Computed values

When a carbon interstitial defect in alpha-AlF3 is calculated with G₀W₀@r²SCAN + r²SCAN relaxation energies (remark: a lower state may be missing; the host's gap may be too narrow; not converged with the cell's size; not checked against measurements), the (+/0) charge transition level above the VBM is 6.19 eV, the (0/-) charge transition level above the VBM is 9.25 eV and the (-/2-) charge transition level above the VBM is 12.11 eV.
We ran LC-ωPBE-D3(BJ)/SMD//B3LYP-D4 on hydrolysis of the Ge–Sn bond in the GeSn cluster model Ge(OH)3-SnH3 by H2O in aqueous solution (model with 3 extra explicit waters, reacting associatively in pure water) (remark: this method missed its lab check) and found that its ΔG of the reactant complex vs. separated reactants (25 °C) is 16.3 kJ mol⁻¹, its ΔG for forming the first intermediate, an adduct, from the separate reactants at 25 °C is 96.2 kJ mol⁻¹, its relative free energy of TS2 at 25 °C (Ge-Sn cleavage, separated reactants taken as zero) is 141.1 kJ mol⁻¹, its ΔG(separated reactants → Int2) at 25 °C, with the bond cleaved and a new substituent on the central atom is 140.5 kJ mol⁻¹, its TS3 free energy referenced to the free reactants (H transfer, 25 °C) is 140.1 kJ mol⁻¹ and its ΔG_PC relative to isolated reactants (T = 25 °C) is 29.7 kJ mol⁻¹.
When SiHOH* dissociation to OH* + SiH* over the Ru/Si-terminated CsCl-type RuSi(110) slab is calculated with RPBE//rev-vdW-DF2, the forward barrier E_a,fwd, referenced to the adsorbed reactant is 1.22 eV.
We ran harmonic transition-state theory on r²SCAN+rVV10//rev-vdW-DF2 on the reaction SiH2N(C(CH3)(NCH(CH3)2))(CH(CH3)2)* → SiHN(C(CH3)(NCH(CH3)2))(CH(CH3)2)* + H* on Ni-terminated δ-Ni2Si(100) (axes b < a < c) (remark: the same calculation in rev-vdW-DF2 missed its lab check on barriers) and found that its lg(k_fwd/s⁻¹) at 200 °C is 10.2, its lg(k_fwd/s⁻¹) at 300 °C is 10.8, its lg(k_fwd/s⁻¹) at 400 °C is 11.1 and its log10 of the site-normalized backward rate constant in s⁻¹ at unit coverages, 300 °C is 10.1.